DFT results

Calculations on RuCp2 adsorbed on amorphous SiO2 with 4.1 Si-CH3 per nm² (coverage 0.69 per nm², intact) with r²SCAN+rVV10 (remark: one small patch, and a learned potential made the glass) yield an E_def,surf of 0.02 eV, an E_def(adsorbate) of 0.00 eV, an interaction energy (E_int) of the distorted fragments, adsorbate and surface of -0.54 eV and a nonlocal dispersion contribution to the adsorption energy of -0.36 eV.